Simulation summary

formula & system & functional & remark & result \\
\hline
InGaZnO$_4$ in a low-density amorphous state at 5.53 g/cm³ & O atom (bonded to 1 In, 1 Ga and 2 Zn; 3.74 Å from the defect) at interstitial H (charge -1; as H on metal; nearest metals Zn at 1.7 Å, Ga at 1.8 Å, Zn at 2.2 Å, Ga at 2.9 Å and Ga at 3.1 Å) & r2SCAN meta-GGA & such values missed their lab check; a learned potential made the glass; usually not the lowest form at this charge & nuclear quadrupole coupling constant C_Q of ¹⁷O 2.32 MHz; quadrupolar asymmetry parameter η$_Q$ 0.47 \\
amorphous indium gallium oxide with an atomic In:Ga ratio of 1:1 & O atom (bonded to 4 In; 2.64 Å from the defect) at interstitial H (charge -1; as a hydroxyl; nearest metals In at 2.4 Å, In at 2.5 Å, Ga at 2.8 Å, In at 2.9 Å and In at 3.0 Å) & r2SCAN meta-GGA & such values missed their lab check; a learned potential made the glass; it may ionize in a larger cell; metals trap two of the electrons, and in HSE06 such forms are almost never as stable as charge +1; includes a lasting rearrangement of the glass & nuclear quadrupole coupling constant C_Q of ¹⁷O 3.57 MHz; quadrupolar asymmetry parameter η$_Q$ 0.34 \\
amorphous Ga$_2$O$_3$ (a-Ga$_2$O$_3$) & O atom (bonded to 3 Ga; 3.59 Å from the defect) at interstitial H (charge -1; as H on metal; nearest metals Ga at 1.6 Å, Ga at 1.7 Å, Ga at 2.5 Å, Ga at 2.6 Å and Ga at 3.2 Å) & LAK on r2SCAN geometries & such values missed their lab check; a learned potential made the glass; usually not the lowest form at this charge & nuclear quadrupole coupling constant C_Q of ¹⁷O 4.77 MHz \\
a-InGaZnO (In:Ga:Zn = 2:2:1) & O atom (bonded to 1 In, 2 Ga and 1 Zn; to 2 In and 2 Ga without the defect; 3.42 Å from the defect) at interstitial H (charge +1; as a hydroxyl; nearest metals Zn at 2.4 Å, Zn at 2.6 Å, In at 2.7 Å, In at 2.7 Å and In at 2.8 Å) & LAK on r2SCAN geometries & such values missed their lab check; a learned potential made the glass & nuclear quadrupole coupling constant C_Q of ¹⁷O 4.20 MHz \\
a-InGaZnO (In:Ga:Zn = 10:1:1) & O atom (bonded to 1 In and 2 Ga; 3.41 Å from the defect) at an O vacancy holding two H (charge +2; as one H on metal and a hydroxyl; the missing O was bonded to 3 In; nearest metals In at 1.8 Å, In at 2.3 Å, In at 2.3 Å, In at 3.2 Å and In at 3.6 Å) & r2SCAN meta-GGA & such values missed their lab check; a learned potential made the glass & nuclear quadrupole coupling constant C_Q of ¹⁷O 5.43 MHz; quadrupolar asymmetry parameter η$_Q$ 0.33 \\
a-InGaZnO (In:Ga:Zn = 1:1:2) & O atom (bonded to 1 In and 3 Zn at 1.96 to 2.23 Å), quenched structure 1, no defects & HSE06 on r2SCAN geometries & such values missed their lab check; a learned potential made the glass & nuclear quadrupole coupling constant C_Q of ¹⁷O -2.70 MHz \\
amorphous In-Ga-Zn oxide (In:Ga:Zn = 2:1:2) & O atom (bonded to 2 In and 2 Zn; 3.14 Å from the defect) at interstitial H (charge -1; as a hydroxyl; nearest metals Zn at 2.5 Å, In at 2.7 Å, Ga at 2.7 Å, Ga at 2.9 Å and Ga at 3.0 Å) & r2SCAN meta-GGA & such values missed their lab check; a learned potential made the glass; it may ionize in a larger cell; metals trap two of the electrons, and in HSE06 such forms are almost never as stable as charge +1; includes a lasting rearrangement of the glass & nuclear quadrupole coupling constant C_Q of ¹⁷O 2.37 MHz; quadrupolar asymmetry parameter η$_Q$ 0.42 \\
a-InGaZnO (In:Ga:Zn = 2:1:1) & O atom (bonded to 4 In; 2.95 Å from the defect) at an O vacancy holding two H (charge +2; as one H on metal and a hydroxyl; the missing O was bonded to 1 In, 1 Ga and 1 Zn; nearest metals Ga at 1.8 Å, Zn at 2.1 Å, In at 2.1 Å, Ga at 3.0 Å and Zn at 3.6 Å) & r2SCAN meta-GGA & such values missed their lab check; a learned potential made the glass; includes a lasting rearrangement of the glass & nuclear quadrupole coupling constant C_Q of ¹⁷O -2.65 MHz; quadrupolar asymmetry parameter η$_Q$ 0.60 \\